Calculated properties

1. Cr2 Ge2 Sc1 in I4/mmm: DFT (r2SCAN) density of states N(E) averaged over approximately EF ± 0.2 eV 0.399 states/eV per atom, largest local magnetic moment (spin contribution) 3.111 Bohr magnetons
2. Al3 B1 N2 Sb2 in Pm: sX-LDA density of states N(E) averaged over approximately EF ± 0.2 eV 0.218 states/eV per atom
3. Ga1 In2 S1 Te2 in P4mm, at p = 1 GPa: TM density of states N(E) averaged over approximately EF ± 0.2 eV 0.382 states/eV per atom
4. Ag4 Au2 Pt1 in Cmmm: MS1 density of states N(E) averaged over approximately EF ± 0.2 eV 0.302 states/eV per atom
5. Mn1 Si2 V5 in P-4m2, under uniaxial strain of +0.75% in the [001] direction: DFT (PBEsol) density of states N(E) averaged over approximately EF ± 0.2 eV 0.698 states/eV per atom, E_strained − E_unstrained 0.834 meV per atom, uniaxial tensile stress (negative in compression) 2.966 GPa
6. Sc3CuO in Cmcm, -1% uniaxial strain along [100]: DFT (PBEsol) density of states N(E) averaged over approximately EF ± 0.2 eV 0.864 states/eV per atom, E_strained − E_unstrained 0.790 meV per atom, uniaxial tensile stress (negative in compression) -1.508 GPa
7. Ag1 Zn2 Zr1 in Fm-3m: N12 density of states N(E) averaged over approximately EF ± 0.2 eV 0.472 states/eV per atom, average electron speed at the Fermi level 4.898 10⁵ m/s, arithmetic mean of the Voigt and Reuss shear moduli 44.50 GPa, E_Hill 117.4 GPa, C11 152.2 GPa, C12 86.32 GPa
8. S1 Sb1 Sc1 in P4/nmm, under uniaxial strain of +4.5% in the [001] direction: hybrid DFT (HSE06) density of states N(E) averaged over approximately EF ± 0.2 eV 0.080 states/eV per atom